## alpha-Na3AlH6
r2SCAN results
H2 release energy: 0.61 eV per molecule
weight fraction released as H2 in the first step: 2.96 %

## Ba2O(SeO4) (space group #12)
AFQMC on the volume (with the RPA's size correction) results
AFQMC atomic volume: 18.30 A^3/atom
auxiliary-field quantum Monte Carlo correction to the volume: -2.1 %
B_AFQMC: 33.9 GPa

## Ba2CaCu2HgO6 (space group #123)
r2SCAN results
net magnetic moment μ: 0.0 μ_B/atom

## SbI (space group #12), (001) face
r2SCAN+rVV10 results
surface energy γ: 0.1 J m⁻²

## Cu4ZrSe4 (space group #121)
r2SCAN results
G: 31 GPa
Young's modulus E: 81 GPa

## ScMn2B (space group #63), (041) face
r2SCAN results
work function φ: 3.6 eV

## SrPdSb (space group #62)
PBEsol results
bulk modulus: 71 GPa

## Hg2ZnS3 (space group Cmc21)
r2SCAN results
mean atomic volume: 24 A^3/atom

## Sc4NiAu3 (space group P4/mmm), (214) surface, no spin
r2SCAN results
surface energy γ: 1.3 J m⁻²

## Y2SiS (space group R-3m)
r2SCAN+rVV10 results
mean atomic volume: 23 A^3/atom

## NaSrPS4 (space group #11)
r2SCAN+rVV10 results
formation energy per atom: -1.3 eV atom⁻¹

## Li2CaGeO4 (space group #121), (001) face
r2SCAN results
E_vac − E_VBM: 5.3 eV